First-principles data

According to RPBE ΔSCF on r2SCAN+rVV10 geometries, a Br atom (bonded to Hf, and to 3 Ru of the surface; one of 2 alike) of intact adsorbed HfBr4 on clean Ru(0001) surface (coverage 0.99 per nm²) (remark: not checked against measurements) has a Br 3d5/2 BE shift (after adding the work function of the surface without adsorbates, reference: Br attached to Hf in HfBr₄ vapor) of -1.47 eV.